DFT results

compound  space group  system  theory  remark  E_form [eV per atom]  experiment
ZFO  Imma, #74  -  vdW-DF-cx  doubtful: it includes the strain energy of another functional's geometry  -1.49  ZnFe2O4 (Fd-3m): formation enthalpy = -1169.4 kJ/mol
Sc3HfCo4  Pmmm  -  MACE-MPA-0 (machine-learned potential)  -  -0.39  -
RbLiSnF6 (rubidium lithium tin fluoride)  P312, #149  -  HSE  -  -2.86  -
TiCu2Al  P4/mmm  -  rMS-RPBEl  -  -0.25  -
NbTaCr2C4 (niobium tantalum chromium carbide)  R-3m, #166  -  r²SCAN  doubtful  -0.32  -
TiV3Co8  P-4m2  -  PET-OMat-S (machine-learned potential)  -  -0.10  -
Bi4Se3Te3  R-3m, #166  -  rev-vdW-DF2  -  -0.30  -
BS  P63mc  -  rev-vdW-DF2  -  0.37  -
C24H14N2O2Se2  P2_1/c, #14  -  DFT-LDA  -  -0.04  -
Ru3Rh2Co2 intermetallic  C2/m, #12  -  GGA-PBEsol  -  0.11  -
Ta5Nb5Mn2 intermetallic  Pmm2, #25  Pmm2 ordering, 34% unlike pairs  GGA-PBEsol  -  -0.02  -
Hf3Mn3Ru4Ir2 intermetallic  P4/mmm, #123  -  GGA-PBEsol  -  -0.37  -